First-principles data

At the r²SCAN+U+rVV10 level, MnCs2I4 [Pnma] shows a mass density of 4.21 g/cc and a decomposition energy ΔE_d (compound minus competing phases) of 9 meV/atom. According to r2SCAN, Ba2K2S3 [I213] has a mass density of 3.50 g/cc and a cohesive energy per atom of 3.95 eV atom⁻¹.